clean TiN(100) surface, reaction Ru(EtCp)2 → C14H17Ru* + H* (by C-H scission, on the surface's metal atoms; Ru(EtCp)2 = bis(ethylcyclopentadienyl)ruthenium) at a full inhibitor layer of butanethiol (bound by BuSH → C4H9S* + ½ H2; 5.6 per nm²), lateral cell area 1.78 nm², under 10 Pa of gas by transition-state theory on r2SCAN+rVV10 (remark: not checked against measurements; from a constrained structure, not a true saddle; its electronic state is in doubt; the inhibitors move aside, over an unknown barrier; the reference layer relaxed to a lower form; with estimated vibrations) => activation energy of the reaction from the adsorbed state, from the local Arrhenius slope at 250 °C 4.08 eV, log10 of the first-order pre-exponential factor for reaction of the adsorbed species in s⁻¹ at 250 °C 13.5, log10 of the forward rate constant from the adsorbed state (s⁻¹) at 250 °C -25.8
monoclinic hafnium oxide (No. 14), silicon replacing hafnium complexed with the hydrogen interstitial (Si_{Hf}–H_{i}), q = 0, S = 1/2, approximately C1 symmetry by PBEsol on HSE06 geometries (remark: this charge is never the stable one) => total hydrogen spin population 0.22 electrons, total hafnium spin population 0.04 electrons, total oxygen spin population 0.39 electrons, total silicon spin population 0.35 electrons
the gas-phase dissociation SiMe2(SH) → SiMe(SH) + CH3 by ωB97M-V//ωB97X-D3(BJ) (remark: not checked against measurements) => bond dissociation energy at 0 K 2.11 eV
Cl-covered Si0.5Ge0.5(001)-2×1, coherently strained to Si (−2.0% in-plane strain), reaction SiCl2(g) + Cl* → SiCl3* (insertion in a surface bond) at a surface Si atom, surface supercell of 2.36 nm² by transition-state theory on RPBE//r2SCAN+rVV10 (remark: not checked against measurements; one random arrangement of the alloy) => log rate (base 10, s⁻¹ per free site) with the gas at 1 Torr as the initial state, at 400 °C -6.8, log rate (base 10, s⁻¹ per free site) with the gas at 1 Torr as the initial state, at 600 °C -4.9, log rate (base 10, s⁻¹ per free site) with the gas at 1 Torr as the initial state, at 800 °C -3.7, log rate (base 10, s⁻¹ per free site) with the gas at 1 Torr as the initial state, at 1000 °C -2.8
amorphous In-Ga-Zn-O (In:Ga:Zn = 1:1:2), O atom (bonded to 2 Ga and 1 Zn; 2.85 Å from the defect) at interstitial H (charge -1; as a hydroxyl; nearest metals Zn at 2.5 Å, Zn at 2.5 Å, Zn at 2.6 Å, Ga at 2.7 Å and In at 2.8 Å) by r²SCAN (remark: not checked against measurements; a learned potential made the glass; metals trap two of the electrons, and in HSE06 such forms are almost never as stable as charge +1; includes a lasting rearrangement of the glass; without the cell's charged background, about 0.2 eV higher per unit of positive charge; with the core hole its sign may differ) => O 1s BE shift (initial state only) vs. mean O BE of the defect-free film -0.11 eV, O 1s binding energy shift in the initial-state approximation, relative to the same atom without the defect -0.29 eV
pristine Pt(111), reaction HfCl4 → HfCl3* + Cl* at a full inhibitor layer of (dimethylamino)trimethylsilane (bound by SiMe3(NMe2) → SiC5H14N* + ½ H2; 1.8 per nm²), supercell area of 1.67 nm² by r2SCAN+rVV10 (remark: the inhibitors move aside, over an unknown barrier) => Bader net atomic charge of the reacting Pt at the saddle point 0.12 e, Bader net atomic charge of the reacting Hf at the saddle point 2.28 e, Bader net atomic charge of the reacting Cl at the saddle point -0.48 e
aluminum nitride (No. 186), ordered Sc-for-Al substitution (1 per 8 Al sites), WZ structure, P3m1 Al7ScN8 cell, charge state q = 0, tension ∥ [0001], other σ_ij = 0 by r²SCAN (remark: on a k-mesh that may miss the band edges) => theoretical energy gap E_g at 12.5% elongation (top of the filled states to bottom of the empty states, vanishing if the solute adds free electrons or holes) 3.52 eV, theoretical energy gap E_g at 15% elongation (top of the filled states to bottom of the empty states, vanishing if the solute adds free electrons or holes) 3.28 eV, theoretical energy gap E_g at 15.6% elongation (top of the filled states to bottom of the empty states, vanishing if the solute adds free electrons or holes) 3.23 eV, theoretical energy gap E_g at 16% elongation (top of the filled states to bottom of the empty states, vanishing if the solute adds free electrons or holes) 3.21 eV
intermediate species in the vapor-phase ligand exchange of Rh(CH2CHCH2)(CO)2 with Al(CH3)3 producing Rh(CH3)(CO)2 and Al(CH2CHCH2)(CH3)2, spin multiplicity 1, containing both the breaking and the forming bonds by ωB97X-D3(BJ) => r(Rh–C) of the scissile bond 2.23 Å, Rh–C Mayer BO (bond cleaved in the reaction) 0.79, r(Al–C) of the scissile bond 2.34 Å, Al–C Mayer BO (bond cleaved in the reaction) 0.35, distance between the Rh and C atoms that become bonded in the reaction 2.14 Å, Rh-C Mayer bond order (bond formed by the reaction) 0.70